Calculated properties

tetragonal NaLiRaSnS₄ (#82) by HSE → calculated minimum direct band gap 3.782 eV, median optical transition energy 7.417 eV
WCo4Au4 (Cm) by GGA-PBEsol → formation energy per atom 0.2 eV atom⁻¹
rhombohedral YSc₂Ga₂N₅ (#160), on the lattice of YSc2In2N5 by GGA-PBEsol → direction-averaged hole mass mh (harmonic mean) 0.599 mₑ
C11H20N2O3 (P1) by r2SCAN+D4 (remark: doubtful: the cell isn't fully relaxed) → me* 4.02 mₑ